Computed values

monoclinic HfO2, S_O center, O site with Hf coordination number 3 and average bond distance 2.08 Å, supercell moment 0 μB for charge +4, 1 μB for charge +3, metastable atomic arrangement for charge +3; HSE06 + one-dimensional multiphonon theory (remark: it has rearranged away from the named sites; the same atoms are lower as another defect; one charge is never the lowest (negative U); the carrier moves to other atoms on the way, and a lower barrier may exist; other routes probably dominate; depends on where the coupling is taken; such values missed their lab check badly, and real capture can be far faster); direct multiphonon-emission cross section for conduction-band electron capture at 300 K, q = +4: 9.1e-22 cm²; direct multiphonon-emission cross section for conduction-band electron capture at 150 K, q = +4: 7.2e-22 cm²; direct multiphonon-emission cross section for conduction-band electron capture at 450 K, q = +4: 2.9e-21 cm²; nonradiative electron capture coefficient at 300 K, direct multiphonon emission, for a center initially in charge state +4: 8.5e-15 cm³/s; local Arrhenius activation energy of the electron-capture cross-section σ_n at about 300 K, trap charge +4 before capture: 0.05 eV